Calculated properties

crystal  symmetry  case  functional  remark  result
α-Al$_2$O$_3$  R-3c, No. 167  Hf$_\text{Al}$-V$_\text{Al}$, charge +1, spin 3/2, about C1 symmetry, nucleus: O with 4 Al at 1.87 to 1.99 Å, 4.85 Å from the atom with the most spin  r²SCAN on HSE06 geometries  the ground state is unsure  quadrupole coupling eQVzz/h of ¹⁷O 3.10 MHz; net spin on the atom (in its Voronoi cell) 0.147 electrons
HfZrO4  Pc  N on O's site next to N on O's site, polar orthorhombic phase, Hf and Zr in alternate (001) planes, charge +1, spin 1/2, on the O site with 1 Hf and 2 Zr at a mean 2.11 Å and the O site with 1 Hf and 2 Zr at a mean 2.11 Å, about C1 symmetry, nucleus: O with 2 Zr at 2.11 to 2.34 Å and 2 Hf at 2.14 to 2.16 Å, 2.53 Å from the atom with the most spin  r²SCAN on HSE06 geometries  -  quadrupole coupling eQVzz/h of ¹⁷O -1.32 MHz; net spin on the atom (in its Voronoi cell) 0.008 electrons
MgO  -  Sc$_\text{Mg}$-Ti$_\text{Mg}$, charge 0, spin 3/2, about C2v symmetry, nucleus: O with 5 Mg at 2.09 to 2.12 Å and 1 Sc at 2.22 Å, 4.59 Å from the atom with the most spin, mean of 2 alike  r²SCAN on HSE06 geometries  -  quadrupole coupling eQVzz/h of ¹⁷O -0.23 MHz; net spin on the atom (in its Voronoi cell) 0.013 electrons
hafnon (HfSiO$_4$)  -  Ti$_\text{Hf}$-V$_\text{O}$, charge +1, spin 1/2, about Cs symmetry, nucleus: O with 1 Si at 1.65 Å, 1 Hf at 2.19 Å and 1 Ti at 2.19 Å, 2.19 Å from the atom with the most spin  HSE06  the sign means little, as η is near 1  quadrupole coupling eQVzz/h of ¹⁷O 3.71 MHz; field-gradient asymmetry η 0.96
cubic Y$_2$O$_3$  -  Zr$_\text{Y}$-V$_\text{Y}$, charge -1, spin 1/2, on the Y site with 6 O at a mean 2.28 Å and the Y site with 6 O at a mean 2.28 Å, about C1 symmetry, nucleus: O with 4 Y at 2.26 to 2.37 Å, 2.76 Å from the atom with the most spin  r²SCAN on HSE06 geometries  this charge is never the stable one  quadrupole coupling eQVzz/h of ¹⁷O -0.81 MHz; net spin on the atom (in its Voronoi cell) 0.063 electrons
monoclinic ZrO$_2$  -  Ga$_\text{Zr}$-Ta$_\text{Zr}$, charge -1, spin 1/2, about C1 symmetry, nucleus: O with 1 Ta at 2.03 Å and 2 Zr at 2.09 to 2.12 Å, 2.03 Å from the atom with the most spin  r²SCAN on HSE06 geometries  -  quadrupole coupling eQVzz/h of ¹⁷O 2.31 MHz; net spin on the atom (in its Voronoi cell) 0.043 electrons
β-Ga$_2$O$_3$  C2/m, No. 12  Ca$_\text{Ga}$-Fe$_\text{Ga}$, charge +1, spin 3/2, on the Ga site with 6 O at a mean 2.00 Å and the Ga site with 6 O at a mean 2.00 Å, about C1 symmetry, nucleus: O with 1 Fe at 1.74 Å, 1 Ga at 1.92 Å and 1 Ca at 2.28 Å, 1.74 Å from the atom with the most spin  r²SCAN on HSE06 geometries  the ground state is unsure  quadrupole coupling eQVzz/h of ¹⁷O -6.14 MHz; net spin on the atom (in its Voronoi cell) 0.259 electrons
ZnO  -  Ag$_\text{Zn}$-H$_\text{i}$, charge +1, spin 1/2, about Cs symmetry, nucleus: O with 3 Zn at 1.94 to 2.01 Å and 1 Ag at 2.02 Å, 2.02 Å from the atom with the most spin, mean of 2 alike  r²SCAN on HSE06 geometries  sensitive to the k-mesh  quadrupole coupling eQVzz/h of ¹⁷O -2.38 MHz; net spin on the atom (in its Voronoi cell) 0.138 electrons
zircon (ZrSiO$_4$)  -  La$_\text{Zr}$-H$_\text{i}$, charge +2, spin 1, about C1 symmetry, nucleus: O with 1 Si at 1.66 Å and 2 Zr at 2.23 to 2.31 Å, 7.93 Å from the atom with the most spin  r²SCAN on HSE06 geometries  the defect's images may have set the spin's place  quadrupole coupling eQVzz/h of ¹⁷O -4.59 MHz; net spin on the atom (in its Voronoi cell) 0.385 electrons
ferroelectric orthorhombic HfO$_2$  -  C$_\text{O}$-Zr$_\text{Hf}$, charge -1, spin 1/2, on the O site with 4 Hf at a mean 2.18 Å, about C1 symmetry, nucleus: O with 4 Hf at 2.12 to 2.27 Å, 2.53 Å from the atom with the most spin  r²SCAN on HSE06 geometries  this charge is never the stable one; the electron may be partly the host's own  quadrupole coupling eQVzz/h of ¹⁷O -1.15 MHz; net spin on the atom (in its Voronoi cell) 0.066 electrons
rutile SnO2  P42/mnm  Cr on Sn's site, charge +2, spin 1, about C2v symmetry, nucleus: O with 1 Cr at 1.88 Å and 2 Sn at 2.13 to 2.16 Å, 1.88 Å from the atom with the most spin, mean of 4 alike  PBEsol on HSE06 geometries  the sign means little, as η is near 1  quadrupole coupling eQVzz/h of ¹⁷O 3.71 MHz
tetragonal GeO$_2$  -  Mo$_\text{Ge}$ defect, charge +1, spin 1/2, about D2h symmetry, nucleus: O with 2 Ge at 1.89 to 1.94 Å and 1 Mo at 1.94 Å, 1.94 Å from the atom with the most spin, mean of 4 alike  r²SCAN on HSE06 geometries  -  quadrupole coupling eQVzz/h of ¹⁷O 3.53 MHz; net spin on the atom (in its Voronoi cell) 0.023 electrons
hexagonal La2O3  P-3m1  Ge on La's site next to Ge on La's site, charge -1, spin 1/2, about C1 symmetry, nucleus: O with 4 La at 2.30 to 2.56 Å, part of the defect, 3.38 Å from the atom with the most spin  r²SCAN on HSE06 geometries  this charge is never the stable one  quadrupole coupling eQVzz/h of ¹⁷O -1.09 MHz; net spin on the atom (in its Voronoi cell) 0.000 electrons
tetragonal SrTiO3  I4/mcm  Mg on Ti's site next to interstitial H, charge 0, spin 1/2, about C1 symmetry, nucleus: O with 2 Ti at 1.92 to 2.05 Å and 2 Sr at 2.66 to 2.69 Å, 2.55 Å from the atom with the most spin  r²SCAN on HSE06 geometries  this charge is never the stable one; some of the distortion may be the host's own  quadrupole coupling eQVzz/h of ¹⁷O -2.51 MHz; net spin on the atom (in its Voronoi cell) 0.156 electrons
rutile TiO$_2$  -  F$_\text{O}$-F$_\text{O}$, charge 0, spin 1, about C2 symmetry, nucleus: O with 3 Ti at 1.87 to 2.02 Å, 2.02 Å from the atom with the most spin, mean of 2 alike  PBEsol on HSE06 geometries  the sign means little, as η is near 1  quadrupole coupling eQVzz/h of ¹⁷O 0.92 MHz
low quartz (SiO$_2$)  -  Os$_\text{Si}$ defect, charge -1, spin 3/2, about C2 symmetry, nucleus: O with 2 Si at 1.60 to 1.62 Å, 4.36 Å from the atom with the most spin, mean of 2 alike  r²SCAN on HSE06 geometries  -  quadrupole coupling eQVzz/h of ¹⁷O -4.75 MHz; net spin on the atom (in its Voronoi cell) 0.003 electrons